compound & space group & theory & remark & result \\
\hline
Ag8Ta7PoF48 & Cmmm & r²SCAN & the magnetic order is undecided & largest atomic magnetic moment 0.11 Bohr magnetons; saturation magnetization 0.01 T \\
sodium titanium niobium nitride (NaTi2Nb2N5) & C2/m & r²SCAN & - & shear modulus μ 182 GPa; E-modulus 445 GPa \\
Na2BiCu4O8 & I4/mmm & r²SCAN & the magnetic order is undecided & magnetic moment 0.07 μB/atom \\
yttrium nickel boride (YNi4B) & P6/mmm & r²SCAN & - & theoretical density 7.62 g/cm^3; formation energy with respect to competing phases -22 meV/atom; cohesive energy per atom 5.28 eV per atom; Fermi-level density of states 0.38 per eV per atom \\